organosilicate glass (SiCOH) with one methyl group to each Si (modelled as Si22C22O33H66), one H2O molecule, at one cell's bottleneck, centred 1.62 Å from the nearest atom of the undisturbed glass, closest contact H to O 1.94 Å, at the transition state by r2SCAN+rVV10 (remark: the glass is a bond-switching model) → 7th highest harmonic eigenfrequency of the guest with the glass immobilised 190 cm^-1, 8th highest harmonic eigenfrequency of the guest with the glass immobilised 130 cm^-1
SiO2 in a low-density amorphous state, one CO2 molecule, lowest-energy interstitial site of one cell, centre 3.04 Å from the nearest pristine host atom, shortest nonbonded contact O···O 2.95 Å, static configuration by r2SCAN+rVV10 (remark: the glass is a bond-switching model) → 7th highest harmonic eigenfrequency of the guest with the glass immobilised 70 cm^-1, 8th highest harmonic eigenfrequency of the guest with the glass immobilised 40 cm^-1, 9th highest harmonic eigenfrequency of the guest with the glass immobilised 40 cm^-1
Si36N22C28H54 model of a-SiCN:H at 39 at% H, one He atom, site of lowest insertion energy in one supercell, nearest atom of the unperturbed glass 2.82 Å from its center, tightest contact He–H 2.82 Å, thermal motion neglected by r2SCAN+rVV10 (remark: the glass is a bond-switching model) → largest harmonic wavenumber of the guest species with the host immobilized 100 cm^-1, guest harm. vib. freq. (2nd highest, glass fixed) 70 cm^-1
amorphous SiOCN (hydrogen content 11 at.%, cell composition Si40O40N18C10H14), one Cl2 molecule, site of lowest insertion energy in one supercell, nearest atom of the unperturbed glass 2.9 Å from its center, tightest contact Cl–N 2.62 Å, thermal motion neglected by r2SCAN+rVV10 (remark: the glass is a bond-switching model; for the intact gas, which may also react with the glass) → largest harmonic wavenumber of the guest species with the host immobilized 440 cm^-1, guest harm. vib. freq. (2nd highest, glass fixed) 140 cm^-1, 3rd highest guest harmonic frequency in the frozen-host approximation 130 cm^-1, 4th highest harmonic eigenfrequency of the guest with the glass immobilised 90 cm^-1, 5th highest harmonic eigenfrequency of the guest with the glass immobilised 60 cm^-1, 6th highest harmonic eigenfrequency of the guest with the glass immobilised 50 cm^-1
non-crystalline sp² BN, one Ar atom, saddle-point configuration in one cell's bottleneck window, ringed by 8 B and 8 N, centered 1.28 Å from the nearest glass atom before guest insertion, minimum Ar–B separation 2.43 Å by r2SCAN+rVV10 (remark: the glass is a bond-switching model; bonds of the glass change) → largest harmonic wavenumber of the guest species with the host immobilized 290 cm^-1, guest harm. vib. freq. (2nd highest, glass fixed) 230 cm^-1
organosilicate glass (SiCOH) with one methyl group to three Si (modelled as Si30C10O55H30), one triplet O2 molecule, at one cell's bottleneck, centred 1.66 Å from the nearest atom of the undisturbed glass, closest contact O to H 2.32 Å, at the transition state by r2SCAN+rVV10 (remark: the glass is a bond-switching model; the search can miss sites where the gas takes an electron or reacts; what the saddle joins is unconfirmed; the top is approximate, as no saddle converged) → largest harmonic wavenumber of the guest species with the host immobilized 1630 cm^-1, guest harm. vib. freq. (2nd highest, glass fixed) 170 cm^-1, 3rd highest guest harmonic frequency in the frozen-host approximation 160 cm^-1, 4th highest harmonic eigenfrequency of the guest with the glass immobilised 140 cm^-1, 5th highest harmonic eigenfrequency of the guest with the glass immobilised 110 cm^-1
hydrogen-free silicon oxycarbide glass with 9 atomic percent carbon (simulated as Si42C10O64), one Xe atom, site of lowest insertion energy in one supercell, nearest atom of the unperturbed glass 3.55 Å from its center, tightest contact Xe–O 3.56 Å, thermal motion neglected by r2SCAN+rVV10 (remark: the glass is a bond-switching model) → largest harmonic wavenumber of the guest species with the host immobilized 40 cm^-1, guest harm. vib. freq. (2nd highest, glass fixed) 20 cm^-1, 3rd highest guest harmonic frequency in the frozen-host approximation 20 cm^-1
Si27C18O45H54 supercell representing low-k OSG (SiCOH) with 2 terminal methyls per 3 Si, one He atom, at the top of the barrier in one periodic cell's bottleneck, closest contact 2.45 Å between He of the gas and H of the glass, opening centred 2.26 Å from the nearest atom of the undisturbed structure by r2SCAN+rVV10 (remark: the glass is a bond-switching model; what the saddle joins is unconfirmed; the barrier is only a lower bound for its path) → largest harmonic wavenumber of the guest species with the host immobilized 220 cm^-1, guest harm. vib. freq. (2nd highest, glass fixed) 60 cm^-1
amorphous phase of Si4O5N2, one CO2 molecule, at one cell's bottleneck, in a ring of 7 Si, 3 N and 4 O atoms, centred 2.2 Å from the nearest atom of the undisturbed glass, closest contact O to O 2.42 Å, at the transition state by r2SCAN+rVV10 (remark: a learned potential made the glass; for the intact gas, which may also react with the glass) → 7th highest harmonic eigenfrequency of the guest with the glass immobilised 250 cm^-1, 8th highest harmonic eigenfrequency of the guest with the glass immobilised 160 cm^-1
amorphous Si28B6P4O75 (BPSG, 3 B : 2 P : 14 Si), one HCl molecule, transition state at the bottleneck of one simulation cell, in a ring of 5 Si, 1 B, 1 P and 7 O atoms, centered 2.17 Å from the nearest atom of the unperturbed glass, shortest contact H–O 1.82 Å by r2SCAN+rVV10 (remark: the glass is a bond-switching model; for the intact gas, which may also react with the glass) → largest harmonic wavenumber of the guest species with the host immobilized 2280 cm^-1, guest harm. vib. freq. (2nd highest, glass fixed) 750 cm^-1, 3rd highest guest harmonic frequency in the frozen-host approximation 690 cm^-1, 4th highest harmonic eigenfrequency of the guest with the glass immobilised 260 cm^-1, 5th highest harmonic eigenfrequency of the guest with the glass immobilised 210 cm^-1
amorphous SiN:H network in which H makes up 20% of the atoms (Si44N62H26 cell), one NH3 molecule, site of lowest insertion energy in one supercell, nearest atom of the unperturbed glass 0.93 Å from its center, tightest contact N–H 1.89 Å, thermal motion neglected by r2SCAN+rVV10 (remark: the glass is a bond-switching model; for the intact gas, which may also react with the glass; counted from a lower form of the glass) → 7th highest harmonic eigenfrequency of the guest with the glass immobilised 470 cm^-1, 8th highest harmonic eigenfrequency of the guest with the glass immobilised 410 cm^-1, 9th highest harmonic eigenfrequency of the guest with the glass immobilised 260 cm^-1, 10th highest harmonic eigenfrequency of the guest with the glass immobilised 230 cm^-1, 11th highest harmonic eigenfrequency of the guest with the glass immobilised 180 cm^-1, 12th highest harmonic eigenfrequency of the guest with the glass immobilised 110 cm^-1
amorphous phase of TiO2, one Ar atom, site of lowest insertion energy in one supercell, nearest atom of the unperturbed glass 2.34 Å from its center, tightest contact Ar–O 2.63 Å, thermal motion neglected by r2SCAN+rVV10 (remark: a learned potential made the glass) → largest harmonic wavenumber of the guest species with the host immobilized 220 cm^-1, guest harm. vib. freq. (2nd highest, glass fixed) 180 cm^-1, 3rd highest guest harmonic frequency in the frozen-host approximation 140 cm^-1
amorphous hydrogenated silicon with 10 at.% hydrogen content (simulated as H12Si108), one CH4 molecule, lowest-energy interstitial site of one cell, centre 2.25 Å from the nearest pristine host atom, shortest nonbonded contact H···H 2.07 Å, static configuration by r2SCAN+rVV10 (remark: a learned potential made the glass) → 7th highest harmonic eigenfrequency of the guest with the glass immobilised 1310 cm^-1, 8th highest harmonic eigenfrequency of the guest with the glass immobilised 1300 cm^-1, 9th highest harmonic eigenfrequency of the guest with the glass immobilised 1290 cm^-1, 10th highest harmonic eigenfrequency of the guest with the glass immobilised 360 cm^-1, 11th highest harmonic eigenfrequency of the guest with the glass immobilised 300 cm^-1, 12th highest harmonic eigenfrequency of the guest with the glass immobilised 230 cm^-1
hydrogenated a-C containing 36 atom % H (C96H54 supercell), one CH4 molecule, lowest-energy interstitial site of one cell, centre 2.32 Å from the nearest pristine host atom, shortest nonbonded contact H···H 1.84 Å, static configuration by r2SCAN+rVV10 (remark: the glass is a bond-switching model) → largest harmonic wavenumber of the guest species with the host immobilized 3210 cm^-1, guest harm. vib. freq. (2nd highest, glass fixed) 3190 cm^-1, 3rd highest guest harmonic frequency in the frozen-host approximation 3150 cm^-1, 4th highest harmonic eigenfrequency of the guest with the glass immobilised 3040 cm^-1, 5th highest harmonic eigenfrequency of the guest with the glass immobilised 1550 cm^-1, 6th highest harmonic eigenfrequency of the guest with the glass immobilised 1550 cm^-1
amorphous phase of Al2O3, one H2O molecule, site of lowest insertion energy in one supercell, nearest atom of the unperturbed glass 2 Å from its center, tightest contact H–O 1.42 Å, thermal motion neglected by r2SCAN+rVV10 (remark: a learned potential made the glass; for the intact gas, which may also react with the glass) → largest harmonic wavenumber of the guest species with the host immobilized 2870 cm^-1, guest harm. vib. freq. (2nd highest, glass fixed) 2740 cm^-1, 3rd highest guest harmonic frequency in the frozen-host approximation 1630 cm^-1, 4th highest harmonic eigenfrequency of the guest with the glass immobilised 1090 cm^-1, 5th highest harmonic eigenfrequency of the guest with the glass immobilised 880 cm^-1, 6th highest harmonic eigenfrequency of the guest with the glass immobilised 840 cm^-1
amorphous phase of Y2O3, one H2O molecule, site of lowest insertion energy in one supercell, nearest atom of the unperturbed glass 2.41 Å from its center, tightest contact H–O 1.55 Å, thermal motion neglected by r2SCAN+rVV10 (remark: a learned potential made the glass; for the intact gas, which may also react with the glass) → 7th highest harmonic eigenfrequency of the guest with the glass immobilised 380 cm^-1, 8th highest harmonic eigenfrequency of the guest with the glass immobilised 280 cm^-1, 9th highest harmonic eigenfrequency of the guest with the glass immobilised 210 cm^-1
Si46N32C26H28 model of a-SiCN:H at 21 at% H, one Kr atom, at the limiting constriction of one cell, ringed by 6 Si, 3 C and 3 N atoms, centre 0.7 Å from the nearest atom of the unperturbed matrix, nearest contact Kr–H at 2.34 Å, in the transition state by r2SCAN+rVV10 (remark: the glass is a bond-switching model; bonds of the glass change) → largest harmonic wavenumber of the guest species with the host immobilized 260 cm^-1, guest harm. vib. freq. (2nd highest, glass fixed) 180 cm^-1
amorphous phase of Ga2O3, one He atom, transition state with closest guest–host pair He···O at 1.98 Å, in one cell's bottleneck, bounded by a ring of 5 Ga plus 5 O and centred 1.7 Å from the nearest atom of the glass without the guest by r2SCAN+rVV10 (remark: a learned potential made the glass) → largest harmonic wavenumber of the guest species with the host immobilized 780 cm^-1, guest harm. vib. freq. (2nd highest, glass fixed) 430 cm^-1
amorphous HfO2, one Ne atom, at one cell's lowest site, centred 1.71 Å from the nearest atom of the undisturbed glass, closest contact Ne to O 2.43 Å, at rest by r2SCAN+rVV10 (remark: a learned potential made the glass; bonds of the glass change) → largest harmonic wavenumber of the guest species with the host immobilized 270 cm^-1, guest harm. vib. freq. (2nd highest, glass fixed) 210 cm^-1, 3rd highest guest harmonic frequency in the frozen-host approximation 170 cm^-1
borosilicate glass with four B to 15 Si (modelled as Si30B8O72), one H2 molecule, at one cell's bottleneck, in a ring of 8 Si, 2 B and 10 O atoms, centred 2.05 Å from the nearest atom of the undisturbed glass, closest contact H to O 2.27 Å, at the transition state by r2SCAN+rVV10 (remark: the glass is a bond-switching model) → largest harmonic wavenumber of the guest species with the host immobilized 4480 cm^-1, guest harm. vib. freq. (2nd highest, glass fixed) 770 cm^-1, 3rd highest guest harmonic frequency in the frozen-host approximation 400 cm^-1, 4th highest harmonic eigenfrequency of the guest with the glass immobilised 310 cm^-1, 5th highest harmonic eigenfrequency of the guest with the glass immobilised 240 cm^-1
amorphous phase of Si3N4, one He atom, transition state with closest guest–host pair He···N at 2.02 Å, in one cell's bottleneck, bounded by a ring of 4 Si plus 4 N and centred 1.85 Å from the nearest atom of the glass without the guest by r2SCAN+rVV10 (remark: a learned potential made the glass) → largest harmonic wavenumber of the guest species with the host immobilized 990 cm^-1, guest harm. vib. freq. (2nd highest, glass fixed) 840 cm^-1
x = 1.75 composition of a-SiOₓ modeled by Si40O70, one Ar atom, site of lowest insertion energy in one supercell, nearest atom of the unperturbed glass 3.38 Å from its center, tightest contact Ar–O 3.41 Å, thermal motion neglected by r2SCAN+rVV10 (remark: the glass is a bond-switching model) → largest harmonic wavenumber of the guest species with the host immobilized 50 cm^-1, guest harm. vib. freq. (2nd highest, glass fixed) 40 cm^-1
amorphous SiO2 with one OH group to six Si (modelled as Si36O75H6), one NH3 molecule, at one cell's lowest site, centred 1.99 Å from the nearest atom of the undisturbed glass, closest contact N to H 1.57 Å, at rest by r2SCAN+rVV10 (remark: the glass is a bond-switching model) → 7th highest harmonic eigenfrequency of the guest with the glass immobilised 530 cm^-1, 8th highest harmonic eigenfrequency of the guest with the glass immobilised 470 cm^-1, 9th highest harmonic eigenfrequency of the guest with the glass immobilised 300 cm^-1, 10th highest harmonic eigenfrequency of the guest with the glass immobilised 190 cm^-1, 11th highest harmonic eigenfrequency of the guest with the glass immobilised 130 cm^-1, 12th highest harmonic eigenfrequency of the guest with the glass immobilised 110 cm^-1
amorphous phase of HfSiO4, one Ne atom, site of lowest insertion energy in one supercell, nearest atom of the unperturbed glass 2.7 Å from its center, tightest contact Ne–O 2.73 Å, thermal motion neglected by r2SCAN+rVV10 (remark: a learned potential made the glass) → largest harmonic wavenumber of the guest species with the host immobilized 130 cm^-1, guest harm. vib. freq. (2nd highest, glass fixed) 70 cm^-1, 3rd highest guest harmonic frequency in the frozen-host approximation 40 cm^-1
amorphous phase of Al2SiO5, one H2O molecule, TS geometry, bottleneck site of one supercell, within a ring formed by 4 Al, 2 Si and 6 O atoms, centred 1.58 Å from the closest atom of the undistorted network, shortest contact H···O = 1.35 Å by r2SCAN+rVV10 (remark: a learned potential made the glass; for the intact gas, which may also react with the glass; a lower path may be missing) → 7th highest harmonic eigenfrequency of the guest with the glass immobilised 470 cm^-1, 8th highest harmonic eigenfrequency of the guest with the glass immobilised 390 cm^-1
amorphous SiBCN (hydrogen content 8 at.%, cell composition Si28B24N54C8H10), one CO molecule, site of lowest insertion energy in one supercell, nearest atom of the unperturbed glass 3.24 Å from its center, tightest contact C–H 2.68 Å, thermal motion neglected by r2SCAN+rVV10 (remark: the glass is a bond-switching model; for the intact gas, which may also react with the glass) → largest harmonic wavenumber of the guest species with the host immobilized 2180 cm^-1, guest harm. vib. freq. (2nd highest, glass fixed) 120 cm^-1, 3rd highest guest harmonic frequency in the frozen-host approximation 80 cm^-1, 4th highest harmonic eigenfrequency of the guest with the glass immobilised 60 cm^-1, 5th highest harmonic eigenfrequency of the guest with the glass immobilised 50 cm^-1
fluorinated silicate glass (SiOF) containing 7 at.% F (Si36F8O68 cell), one Xe atom, site of lowest insertion energy in one supercell, nearest atom of the unperturbed glass 3.17 Å from its center, tightest contact Xe–O 3.35 Å, thermal motion neglected by r2SCAN+rVV10 (remark: the glass is a bond-switching model) → largest harmonic wavenumber of the guest species with the host immobilized 60 cm^-1, guest harm. vib. freq. (2nd highest, glass fixed) 50 cm^-1, 3rd highest guest harmonic frequency in the frozen-host approximation 40 cm^-1
amorphous phase of Zr2Al2O7, one H2O molecule, site of lowest insertion energy in one supercell, nearest atom of the unperturbed glass 2.37 Å from its center, tightest contact H–O 1.56 Å, thermal motion neglected by r2SCAN+rVV10 (remark: a learned potential made the glass; for the intact gas, which may also react with the glass) → largest harmonic wavenumber of the guest species with the host immobilized 3450 cm^-1, guest harm. vib. freq. (2nd highest, glass fixed) 2930 cm^-1, 3rd highest guest harmonic frequency in the frozen-host approximation 1690 cm^-1, 4th highest harmonic eigenfrequency of the guest with the glass immobilised 1040 cm^-1, 5th highest harmonic eigenfrequency of the guest with the glass immobilised 790 cm^-1, 6th highest harmonic eigenfrequency of the guest with the glass immobilised 660 cm^-1
phosphosilicate glass (PSG) with P:Si = 1:8 (Si32P4O74 model), one CO molecule, at the saddle point for passage through one cell's bottleneck, whose centre lies 2.21 Å from the closest atom of the undistorted glass network, closest approach 2.53 Å between O and O by r2SCAN+rVV10 (remark: the glass is a bond-switching model) → largest harmonic wavenumber of the guest species with the host immobilized 2170 cm^-1, guest harm. vib. freq. (2nd highest, glass fixed) 280 cm^-1, 3rd highest guest harmonic frequency in the frozen-host approximation 240 cm^-1, 4th highest harmonic eigenfrequency of the guest with the glass immobilised 180 cm^-1, 5th highest harmonic eigenfrequency of the guest with the glass immobilised 150 cm^-1